HSE06 ΔSCF on r2SCAN+rVV10 geometries gives an N atom (in C6H18N3Sn; bonded to 2 C and Sn; accepting an H bond from O; one of 2 alike) of the adsorbed product of the step O-H* + Sn(NMe2)4 → O-Sn(NMe2)3* + HNMe2 on α-cristobalite SiO₂ (101) with silanol number αOH = 4.9 nm⁻² (single silanols) (θ = 0.61 nm⁻²) (remark: not checked against measurements; the product may have lower forms) a N 1s BE shift vs. N bonded to 2 C and Sn in Sn(NMe2)4(g) of 1.34 eV.